First-principles data

Task: estimate the PBEsol+D3 result for the (10-10) face of Cs₂InBiI₆ (space group #148) (slab thickness = 10.2 Å).
Answer: ionization energy 5.23 eV

Q: What does r2SCAN meta-GGA give for the (110) face of Ag₂CdSiS₂Se₂ (space group #42) (slab thickness = 8.5 Å)?
A: The ionization energy is 5.79 eV.

Q: What does TASK give for the (100) face of Mg₃Hf₂TiN₆ (space group #12) (slab thickness = 19.8 Å)?
A: The ionization energy is 3.54 eV.

Q: What does DFT (PBEsol) give for the (11-20) surface of Al4NP3 (space group R3m) (5.5 Å film)?
A: The ionization energy is 5.43 eV.